Task: estimate the GGA-PBEsol result for the (11-20) surface of PtSeTe (P3m1) (7.8 Å film).
Answer: near-Fermi-level density of states (DOS, window half-width ≈ 0.2 eV) 0.702 states/eV per atom

Q: What does GGA-PBEsol give for TaSi2 (I4/mmm)?
A: The near-Fermi-level density of states (DOS, window half-width ≈ 0.2 eV) is 0.284 states/eV per atom.

Task: estimate the r²SCAN result for a (11-20) slab of AlNbN2 (R-3m) (7.2 Å film).
Answer: near-Fermi-level density of states (DOS, window half-width ≈ 0.2 eV) 0.306 states/eV per atom

Q: What does GGA-PBEsol give for NiCuZn2 (P4/mmm)?
A: The near-Fermi-level density of states (DOS, window half-width ≈ 0.2 eV) is 0.416 states/eV per atom and the mean carrier speed at the Fermi energy is 6.775 10⁵ m/s.